Simulation summary

Q: What does optB88-vdW//r2SCAN+rVV10 give for the reaction Hf(NMe2)4 → C8H23HfN4* + H* (by C-H scission; Hf(NMe2)4 = tetrakis(dimethylamido)hafnium) at a full inhibitor layer of benzenethiol (bound by PhSH → C6H5* + S* + ½ H2; 2.0 per nm²) on bare W(110) (1.48 nm² cell) (remark: not checked against measurements; a product has no bond to the surface, and might desorb)?
A: The energy of the adsorbed products relative to the separated reactants is -0.67 eV.

Q: What does optB88-vdW//rev-vdW-DF2 give for the surface reaction Al(CH3CH(CH2)CH3)3Cl(ads) + Rh(PF3)2(ads) → Al(CH3CH(CH2)CH3)2Cl(ads) + Rh(CH3CH(CH2)CH3)(PF3)2(ads) on RhAl(110) with Al/Rh termination (remark: this method puts whole depositions too far uphill; an adsorbate has partly split)?
A: The reaction energy at infinite separation of the adsorbed species is -0.46 eV.